Simulation summary

At the r2SCAN+rVV10 level, an unsupported (112) nanosheet comprising 8 cationic layers of t-Hf0.5Zr0.5O2 (P42/nmc) ((hkl) in the 3.6 × 3.6 × 5.2 Å cell setting, Hf/Zr ordered in alternate planes, 2×1 in-plane supercell, no adsorbates) (remark: this method missed its lab check; it may have no barrier to the lower form; only metastable) shows a (d_1,2 − d_bulk)/d_bulk for cation planes numbered from the surface (mean over both sides of the slab) of -15.6 %, a (d_2,3 − d_bulk)/d_bulk for cation planes numbered from the surface (mean over both sides of the slab) of 8.4 %, a (d_3,4 − d_bulk)/d_bulk for cation planes numbered from the surface (mean over both sides of the slab) of -1.4 % and a (d_4,5 − d_bulk)/d_bulk for cation planes numbered from the surface (mean over both sides of the slab) of -0.2 %. At the r2SCAN+rVV10 level, an m-ZrO2 (-101) slab in vacuum (P21/c, 8 cation layers) (O → 2 Cl substitution, 1 per 35 Å² on each side) (remark: not checked against measurements) shows a (d_1,2 − d_bulk)/d_bulk for cation planes numbered from the surface (mean over both sides of the slab) of -5.1 %, a (d_2,3 − d_bulk)/d_bulk for cation planes numbered from the surface (mean over both sides of the slab) of 4.1 %, a (d_3,4 − d_bulk)/d_bulk for cation planes numbered from the surface (mean over both sides of the slab) of 0.2 % and a (d_4,5 − d_bulk)/d_bulk for cation planes numbered from the surface (mean over both sides of the slab) of 0.5 %.